DFT results

[DFT-HSE06] wurtzite GaN (P63mc), calcium substitutional on gallium adjacent to an iron substitutional on gallium, charge +1, spin 5/2, about Cs symmetry, nucleus: Ga with 4 N at 1.92 to 1.97 Å, 5.29 Å from the atom with the most spin (remark: the ground state is unsure; the isotropic part lacks core polarization): ⁶⁹Ga A-tensor eigenvalue of least magnitude = -18.2 MHz, ⁶⁹Ga A-tensor eigenvalue of intermediate magnitude = -19.2 MHz, largest-magnitude principal value of the ⁶⁹Ga hyperfine tensor = -19.5 MHz